{"formula": "WMoS3Te", "sg": "Pm, #6", "case": "two-dimensional (2D) nanosheet, 1-layer", "xc": "TASK", "electron effective mass [m_0]": 0.47}
{"formula": "LiH3NI", "sg": "P21", "case": "neutral H vacancy (site 1 of 3), 24-atom cell", "xc": "rVV10", "total spin moment ms of the cell [μ_B]": 1}
{"formula": "FeRhS4", "sg": "P21/c, #14", "case": "neutral S-on-Rh antisite defect, 24-atom host supercell, chemical potentials taken from the elemental phases", "xc": "r²SCAN+SOC", "remark": "doubtful: it includes the strain energy of another functional's geometry", "formation energy E_f [eV]": 5.01}
{"formula": "Pt2Al3", "sg": "P-3m1", "xc": "HSE06", "density of electronic states g(E) within roughly 0.4 eV on either side of the Fermi level [states/eV per atom]": 0.153}
{"formula": "Nb2ZnAl3(10-10) surface", "sg": "P63/mmc, #194", "case": "thickness t = 8.9 Å", "xc": "r²SCAN+SOC", "density of electronic states g(E) within roughly 0.2 eV on either side of the Fermi level [states/eV per atom]": 0.506}
{"formula": "Hf2Zr2S5O", "sg": "Cm, #8", "xc": "r2SCAN", "remark": "doubtful: the cell and its end members may not have kept one structure", "ΔE_mix vs. C2/m HfZrS3 and C2/m HfZrO3 [meV/atom]": 30.76}
{"formula": "Ca2RhPt3", "sg": "R-3m, #166", "case": "substitutional Au on the Pt site, 1 in every 12 substituted", "xc": "PBEsol", "density of electronic states g(E) within roughly 0.4 eV on either side of the Fermi level [states/eV per atom]": 0.554}
{"formula": "Ge4SSeTe2", "sg": "R3m", "case": "neutral Ge-on-S antisite, 32-atom cell", "xc": "HSE06", "calculated highest occupied to lowest unoccupied eigenvalue gap [eV]": 0.000}
{"formula": "BeHg4S2Se3", "sg": "Imm2, #44", "xc": "SevenNet-0 (machine-learned potential)", "volume [Å³ per atom]": 26.1}
{"formula": "CaPd2Sn(10-10) surface", "sg": "P63/mmc, #194", "case": "thickness t = 7.9 Å", "xc": "r2SCAN", "average nearest-neighbor distance [angstrom]": 2.713, "film thickness measured between the outermost atomic centers [angstrom]": 6.155, "shortest interatomic distance [angstrom]": 2.612}
{"formula": "TaRh", "sg": "Pmma", "case": "(100) surface, 13.6 Å film", "xc": "r2SCAN", "specific surface energy [J m⁻²]": 2.34}
{"formula": "Sr2Ir3Rh", "sg": "R-3m, #166", "case": "neutral Sr vacancy, 24-atom supercell", "xc": "PBEsol", "density of electronic states g(E) within roughly 0.4 eV on either side of the Fermi level [states/eV per atom]": 1.116}
{"formula": "MnSeTe", "sg": "P3m1, #156", "case": "two-dimensional (2D) nanosheet, 1-layer", "xc": "SCAN+rVV10", "remark": "doubtful", "WF [eV]": 4.75}
{"formula": "SnZnGe2O6", "sg": "R3, #146", "case": "neutral F interstitial, 40-atom supercell", "xc": "LAK", "density of electronic states g(E) within roughly 0.4 eV on either side of the Fermi level [states/eV per atom]": 0.041}
{"formula": "ScHf3Zn8", "sg": "P3m1, #156", "case": "neutral Zn vacancy (site 2 of 4), 36-atom host supercell, chemical potentials taken from the elemental phases", "xc": "PBEsol", "formation energy E_f [eV]": 2.07}
{"formula": "MgPb4S2Se3", "sg": "R3m", "case": "(11-20) surface, 4.2 Å film", "xc": "r²SCAN+rVV10", "remark": "doubtful: the cells may differ in a second way, such as a distortion that only some of them made, so their differences needn't come from the stated change", "specific surface energy [J m⁻²]": 0.33}